wurtzite zinc(II) oxide, Zn-site vacancy adjacent to a Mg atom occupying a Zn lattice site, charge 0, spin 1, about C1 symmetry, nucleus: Zn with 4 O at 1.94 to 2.01 Å, 2.01 Å from the atom with the most spin; DFT-HSE06 (remark: the isotropic part lacks core polarization); isotropic ⁶⁷Zn hyperfine coupling a -9.54 MHz; axial ⁶⁷Zn hyperfine coupling b (A∥ = a + 2b) -0.91 MHz
InGaZnO<sub>4</sub> (indium gallium zinc oxide) (space group P2/m), P atom occupying an O lattice site, Ga and Zn ordered in rows, charge 0, spin 1/2, on the O site with 2 Ga and 2 Zn at a mean 2.03 Å, about Cs symmetry, nucleus: Zn with 4 O at 1.92 to 2.04 Å and 1 P at 2.42 Å, 2.42 Å from the atom with the most spin; DFT-HSE06 (remark: this charge is never the stable one; the isotropic part lacks core polarization); isotropic ⁶⁷Zn hyperfine coupling a 19.0 MHz; axial ⁶⁷Zn hyperfine coupling b (A∥ = a + 2b) 7.63 MHz